R3m-phase InGaZnO₄ doped on the Ga site at As/(As + Ga) = 11.1 at.% (1.4×10²¹ As atoms/cm³), non-SOC calculation, crystal with distinct Ga and Zn layers, ordered array of charge-neutral dopants, local symmetry Cs, undoped lattice constants from r2SCAN
functional: LAK on r2SCAN geometries
remark: not checked against measurements; another form is close in energy, and other methods may prefer it
average energy of the As p-derived conduction-band level, referenced to the valence band maximum: 4.64 eV
bottom of the As p level in the conduction band (above the valence band edge): 4.44 eV
top of the As p level in the conduction band above the valence band edge: 4.95 eV
filling of the As p level in the conduction band: 0.0 %
share on As of the As p level in the conduction band: 34 %